First-principles data

formula & system & functional & remark & result \\
\hline
InGaZnO4 in the amorphous phase & O atom (bonded to 2 Ga and 2 Zn; 2.86 Å from the defect) at interstitial H (charge -1; as H on metal; nearest metals Ga at 1.6 Å, Ga at 2.6 Å, In at 2.7 Å, Zn at 2.9 Å and Ga at 3.0 Å) & LAK on r2SCAN geometries & such values missed their lab check; a learned potential made the glass; usually not the lowest form at this charge & ¹⁷O quadrupole coupling C_Q (eQV_zz/h) -3.76 MHz \\
amorphous mixed oxide of indium, gallium and zinc in the atomic proportions 4:2:3 & O atom (bonded to 2 In, 1 Ga and 1 Zn; to 2 In and 1 Ga without the defect; 2.76 Å from the defect) at an O vacancy holding one H (charge +1; as H on metal; the missing O was bonded to 1 In, 1 Ga and 2 Zn; nearest metals Zn at 1.8 Å, Zn at 2.1 Å, In at 2.5 Å, Ga at 2.9 Å and Zn at 3.4 Å) & HSE06 on r2SCAN geometries & such values missed their lab check; a learned potential made the glass & ¹⁷O quadrupole coupling C_Q (eQV_zz/h) -3.29 MHz \\
In-Ga-O in the amorphous phase (In:Ga at. ratio 1:1) & O atom (bonded to 3 In; 3.89 Å from the defect) at interstitial H (charge -1; as H on metal; nearest metals In at 1.9 Å, In at 2.3 Å, In at 2.7 Å, In at 3.2 Å and Ga at 3.4 Å) & r²SCAN & such values missed their lab check; a learned potential made the glass; usually not the lowest form at this charge & ¹⁷O quadrupole coupling C_Q (eQV_zz/h) 4.57 MHz; quadrupolar asymmetry 0.29 \\
amorphous In-Ga oxide (In:Ga = 1:5) & O atom (bonded to 3 Ga; 3.37 Å from the defect) at interstitial H (charge +1; as a hydroxyl; nearest metals Ga at 2.3 Å, Ga at 2.6 Å, Ga at 2.6 Å, Ga at 2.7 Å and Ga at 2.9 Å) & r²SCAN & such values missed their lab check; a learned potential made the glass & ¹⁷O quadrupole coupling C_Q (eQV_zz/h) 3.92 MHz; quadrupolar asymmetry 0.50 \\
amorphous mixed oxide of indium, gallium and zinc in the atomic proportions 2:2:1 & O atom (bonded to 2 In and 1 Zn at 1.95 to 2.15 Å), defect-free quenched configuration #7 & HSE06 on r2SCAN geometries & such values missed their lab check; a learned potential made the glass & ¹⁷O quadrupole coupling C_Q (eQV_zz/h) 6.53 MHz \\
In-Zn-O in the amorphous phase (In:Zn at. ratio 1:1) & O atom (bonded to 3 In and 1 Zn; 3.29 Å from the defect) at interstitial H (charge -1; as a hydroxyl; nearest metals Zn at 2.5 Å, Zn at 2.6 Å, Zn at 2.7 Å, In at 2.8 Å and Zn at 3.0 Å) & LAK on r2SCAN geometries & such values missed their lab check; a learned potential made the glass; it may ionize in a larger cell; metals trap two of the electrons, and in HSE06 such forms are almost never as stable as charge +1; includes a lasting rearrangement of the glass & ¹⁷O quadrupole coupling C_Q (eQV_zz/h) -1.03 MHz \\
amorphous In-Ga-Zn oxide (In:Ga:Zn = 1:1:4) & O atom (bonded to 2 In and 2 Zn; 3.37 Å from the defect) at an O vacancy (charge 0; the missing O was bonded to 1 In and 3 Zn; nearest metals Zn at 1.5 Å, Zn at 1.7 Å, In at 1.9 Å, Zn at 2.5 Å and Zn at 3.6 Å) & r²SCAN & such values missed their lab check; a learned potential made the glass & ¹⁷O quadrupole coupling C_Q (eQV_zz/h) 1.81 MHz; quadrupolar asymmetry 0.85 \\
Ga-Zn-O in the amorphous phase (Ga:Zn at. ratio 5:1) & O atom (bonded to 4 Ga at 1.97 to 2.15 Å), defect-free quenched configuration #1 & r2SCAN with semicore states & such values missed their lab check; a learned potential made the glass & ¹⁷O quadrupole coupling C_Q (eQV_zz/h) -1.03 MHz \\
amorphous mixed oxide of indium, gallium and zinc in the atomic proportions 3:1:2 & O atom (bonded to 2 In and 2 Zn; 2.73 Å from the defect) at an O vacancy holding one H (charge +1; as H on metal; the missing O was bonded to 4 In; nearest metals In at 2.0 Å, In at 2.3 Å, In at 2.4 Å, In at 2.4 Å and In at 3.4 Å) & r²SCAN & such values missed their lab check; a learned potential made the glass; the structure isn't a minimum in HSE06; includes a lasting rearrangement of the glass & ¹⁷O quadrupole coupling C_Q (eQV_zz/h) -1.60 MHz; quadrupolar asymmetry 0.63 \\
amorphous mixed oxide of indium, gallium and zinc in the atomic proportions 4:1:1 & O atom (bonded to 3 In and 1 Zn; 3.39 Å from the defect) at interstitial H (charge +1; as a hydroxyl; nearest metals In at 2.4 Å, In at 2.8 Å, In at 2.8 Å, In at 2.9 Å and Ga at 3.0 Å) & r²SCAN & such values missed their lab check; a learned potential made the glass & ¹⁷O quadrupole coupling C_Q (eQV_zz/h) -2.32 MHz; quadrupolar asymmetry 0.81 \\
amorphous mixed oxide of indium, gallium and zinc in the atomic proportions 1:3:2 & O atom (bonded to 2 Ga and 1 Zn at 1.85 to 1.98 Å), defect-free quenched configuration #3 & r2SCAN with semicore states & such values missed their lab check; a learned potential made the glass & ¹⁷O quadrupole coupling C_Q (eQV_zz/h) 4.97 MHz \\
amorphous mixed oxide of indium, gallium and zinc in the atomic proportions 5:1:3 & O atom (bonded to 1 In, 1 Ga and 1 Zn; 2.85 Å from the defect) at an O vacancy holding one H (charge -1; as H on metal; the missing O was bonded to 2 In, 1 Ga and 1 Zn; nearest metals Ga at 2.0 Å, In at 2.2 Å, In at 2.2 Å, Zn at 2.3 Å and In at 3.4 Å) & LAK on r2SCAN geometries & such values missed their lab check; a learned potential made the glass; it may ionize in a larger cell; metals trap two of the electrons, and in HSE06 such forms are almost never as stable as charge +1 & ¹⁷O quadrupole coupling C_Q (eQV_zz/h) 4.68 MHz \\